Calculated properties

Crystal & Symmetry & Theory & Result \\
\hline
NbCoLaCaO$_6$ & Pc, no. 7 & r²SCAN & D$_{calc}$ 5.75 g/cm^3; signed distance to the hull of all other phases (positive above) 12 meV/atom; crystal binding energy relative to isolated atoms 6.36 eV atom⁻¹ \\
ZnMn$_2$N & Cmcm, no. 63 & r²SCAN & largest atom-resolved magnetic moment 3.16 μB; J$_s$ 0.00 T; abs(P(E$_F$)) 0.00 %; energy of the lowest non-ferromagnetic order relative to the ferromagnetic state -218 meV per magnetic atom \\
Zn$_4$Co & P2$_1$3, no. 198 & r²SCAN & largest atom-resolved magnetic moment 1.14 μB; J$_s$ 0.00 T; abs(P(E$_F$)) 0.00 %; energy of the lowest non-ferromagnetic order relative to the ferromagnetic state -19 meV per magnetic atom \\
NbLiO$_2$ & P6$_3$/mmc, no. 194 & HSE06, on the structure from r2SCANh, of the electrons alone, at long wavelengths & n$_{HSE06}$ 2.850; optical birefringence from the HSE06 hybrid functional 1.344 \\